First-principles data

## In₂Sc₃Mg, (110)-oriented film, around 8 angstroms thick, outermost indium swapped out for aluminum
HSEsol results
mean density of states in a window of roughly ±0.2 eV centred on EF: 0.795 states/eV per atom

## LaYAgZn (P4mm)
PET-MAD-S 1.6 (machine-learned potential) results
B0: 54 GPa

## chalcopyrite copper gallium telluride
hybrid DFT (HSE06) results
calculated direct gap Eg,dir: 1.283 eV
lab value: band gap = 1.23 eV (chalcopyrite)

## Ni₆PtCo (P-6m2)
SCAN+rVV10 results
mean density of states in a window of roughly ±0.4 eV centred on EF: 1.237 states/eV per atom
spin polarization around the Fermi energy: -73.51 %
largest atomic spin magnetic moment: 2.069 μB

## ZrSrAs₂O₈ (C2/m)
TM results
cell volume per atom: 14.7 A^3/atom

## HgAg₂SiSeTe₃ (Cm)
DFT (r2SCAN) results
harmonic mean of the directional hole effective masses: 0.192 m_0

## FePdOTe (P4/nmm)
CHGNet 0.3.0 (machine-learned potential) results
remark: doubtful: it relaxed to a cell whose proportions differ from the given one's by over 8%
cell volume per atom: 19.2 A^3/atom

## AgSrBa₂ (Pnma), (0 1 0) surface, slab thickness = 11.1 Å
PET-OMat-S (machine-learned potential) results
surface formation energy: 0.22 J/m2

## InSb (P3m1), Re substituting for In, 1 in 18
hybrid DFT (HSE06) results
remark: doubtful
calculated largest energy gap near the Fermi level: 0.413 eV
net μ_spin per cell: 2 μB
largest atomic spin magnetic moment: 1.567 μB
lab value: undoped InSb (cubic, F-43m): band gap = 0.18 eV (300 K)

## BiLi₂RbCl₆ (R-3), (11-20) surface, slab thickness = 13.1 Å
EV93 results
remark: doubtful: the cells may differ in a second way, such as a distortion that only some of them made, so their differences needn't come from the stated change
E_vac − E_CBM: 3.15 eV

## Hf3RhCo2 (Cmmm), (100) surface, 6.7 Å film
DFT (r2SCAN) results
surface formation energy: 1.72 J/m2

## In3GaSe2S2 (P3m1), Zn substituting for In (site 4 of 6), 1 in 18
rVV10 results
remark: doubtful: the moment doesn't fit the electron count, so bands are partly filled on this k-mesh
net μ_spin per cell: 0.556 μB
largest atomic spin magnetic moment: 0.045 μB